Calculations on Hf8Ti8C7N8 (R-3m) with GGA-PBEsol yield a formation energy of -1.44 eV per atom.